Computed values

At the AM05 level, AlPO4 (I-4) (-1.2% uniaxial strain along [110]) shows an E(ε) − E(0) of 0.212 meV per atom and a σ (uniaxial, tension positive) of -0.375 GPa. At the r2SCAN level, ordered Mg0.5Zn0.5O (R-3m, no. 166) ([11-20] axis strained uniaxially by +3%) shows an E(ε) − E(0) of 6.496 meV per atom and a σ (uniaxial, tension positive) of 7.098 GPa. At the EAM (force field) level, hcp Ag (+3% isotropic strain within the (0001) plane) shows an E(ε) − E(0) of 16.15 meV per atom and an average in-plane stress (tensile positive) of 4.620 GPa. At the PET-OMat-S (machine-learned potential) level, ordered Hf0.25Ti0.25Zr0.5O2 (I-42m, no. 121) ([001] axis strained uniaxially by +1.5%) shows an E(ε) − E(0) of 1.927 meV per atom and a σ (uniaxial, tension positive) of 3.539 GPa. At the Tersoff (force field) level, zinc blende GaN (-0.75% isotropic strain within the (001) plane) shows an E(ε) − E(0) of 1.035 meV per atom and an average in-plane stress (tensile positive) of -1.948 GPa. According to PBEsol, cubic ScN (+1% isotropic strain within the (111) plane) has an E(ε) − E(0) of 3.370 meV per atom and an average in-plane stress (tensile positive) of 4.796 GPa. According to PBE, KLaTi2O6 (Amm2, no. 38) (under uniaxial strain of +2% in the [001] direction, other dimensions fixed) has an E(ε) − E(0) of 2.404 meV per atom and a σ (uniaxial, tension positive) of 3.341 GPa. At the Tersoff (force field) level, GeSi3 (Fmm2) (+1% biaxial strain in the (100) plane) shows an E(ε) − E(0) of 2.228 meV per atom and an average in-plane stress (tensile positive) of 1.600 GPa. At the PET-OMAD-S (machine-learned potential) level, a sheet of W2S3Se (-2% biaxial strain in its plane) shows an E(ε) − E(0) of 13.46 meV per atom and a mean normal membrane stress (tension positive) of -3.803 N/m. According to r2SCAN, ordered Cd0.5Hg0.5Se (P-4m2, no. 115) (-1% isotropic strain within the (001) plane) has an E(ε) − E(0) of 0.775 meV per atom and an average in-plane stress (tensile positive) of -0.409 GPa. At the PBEsol level, SnSi2 (I-4m2, no. 119) ((110) biaxial strain, ε∥ = +1.6%, ε⊥ = 0) shows an E(ε) − E(0) of 6.068 meV per atom and an average in-plane stress (tensile positive) of 2.413 GPa. At the SevenNet-l3i5+D3(BJ) (machine-learned potential) level, ScCdInO4 (R3m) (+1.6% biaxial strain in the (0001) plane) shows an E(ε) − E(0) of 5.330 meV per atom and an average in-plane stress (tensile positive) of 3.727 GPa. According to PET-OMat-S (machine-learned potential), LiLaV2O7 (I-4m2, no. 119) ([110] axis strained uniaxially by +2%) has an E(ε) − E(0) of 2.739 meV per atom and a σ (uniaxial, tension positive) of 3.647 GPa. According to PBE, rock salt PbTe (Fm-3m, no. 225) (-0.5% isotropic strain within the (001) plane) has an E(ε) − E(0) of 0.644 meV per atom and an average in-plane stress (tensile positive) of -0.551 GPa. According to PET-OMat-S (machine-learned potential), a two-dimensional structure of ordered MoS1.5Se0.5 (in-plane strain: +0.5%, biaxial) has an E(ε) − E(0) of 0.691 meV per atom and a mean normal membrane stress (tension positive) of 0.737 N/m. At the r²SCAN+D3(BJ) level, ZnSe (P4/nmm, no. 129) (+1.5% isotropic strain within the (001) plane) shows an E(ε) − E(0) of 2.229 meV per atom and an average in-plane stress (tensile positive) of 1.051 GPa.